Simulation summary

a mean-field microkinetic model on RPBE//rev-vdW-DF2 (worse than guessing on published processes) gives thermal ALD of CoSi2 on Si-terminated CoSi2(111) from Co2(CO)8, then SiH4 (doses: 10 Pa for 2 s then 100 Pa for 10 s, with 5 s purges) (remark: this model missed its lab check; growth from the precursor alone may be false; the model has no sink for the precursor's carbon, so any that stays limits growth; self-limited growth) a net Co growth per cycle (300 °C) of 0.32 atoms/nm² and a net Si growth per cycle (300 °C) of 0.63 atoms/nm².

a mean-field microkinetic model on optB88-vdW//rev-vdW-DF2 (worse than guessing on published processes) gives the CoCp(CO)2/SiCl4/H2 thermal ALD process for CoSi on Co/Si-terminated CoSi(100) (doses: 10 Pa for 2 s then 100 Pa for 10 s then 100 Pa for 10 s, with 5 s purges) (remark: this model missed its lab check; growth from the precursor alone may be false; the model has no sink for the precursor's carbon, so any that stays limits growth; no growth of CoSi, with solid C favoured; that may be false, as this functional puts deposition too far uphill; not yet steady) a net Co growth per cycle (200 °C) of 0.00 atoms/nm² and a net Si growth per cycle (200 °C) of 0.011 atoms/nm².